## orthorhombic PdCo (Pmmm, #47)
PBEsol results
net spin moment: 1.1 μB/atom
measured: PdCo (phase not stated): saturation moment per atom 1.16 μB

## CeAsS (P4/nmm), Se substituting for S, 25% Se
PBE results
remark: doubtful
net spin magnetization integrated over the cell: 2.572 μ_B